We ran PBEsol on BaPtAl6 (space group P4/mmm, #123) and found that its electronic density of states near the Fermi level (within about 0.2 eV) is 0.304 states/eV per atom, its G_Hill is 49.14 GPa, its VRH-averaged elastic modulus E is 122.3 GPa, its elastic stiffness constant C11 is 152.1 GPa, its elastic stiffness constant C12 is 32.86 GPa and its elastic stiffness constant C13 is 50.68 GPa.

We ran PBEsol0+SOC on AlTaO4 (space group I41md, #109) and found that its calculated bandgap is 5.05 eV.

We ran PBEsol on CsScTe2 (space group P63/mmc, #194) and found that its atomic volume is 34.5 Å^3/atom.

When Mg2HgZn2Se5 (space group I-4m2, #119) (at 1.5 gigapascals) is calculated with SCAN, the atomic volume is 24.5 Å^3/atom.

When Sn4PbSi3 (space group R3m) is calculated with BEEF-vdW, the formation energy from the elements is 0.27 eV atom⁻¹.

We ran PBEsol+DMFT on CaMn2O5 (space group Pmmn) and found that its largest long-lived d-shell local moment in the paramagnetic state is 2.847 Bohr magnetons and its instantaneous d-shell moment (maximum over sites) is 3.070 Bohr magnetons.

When NbOCl2Br (space group C2/m) (at 4 GPa) is calculated with PET-OMat-S+D3(BJ) (machine-learned potential) (remark: without LO-TO splitting), the highest optical phonon frequency at Γ is 420 1/cm.

When Mg3CdSTe3 (space group R3m, #160) (at the lattice parameters of Mg3ZnSTe3) is calculated with PBEsol (remark: without LO-TO splitting), the highest optical phonon frequency at Γ is 331 1/cm.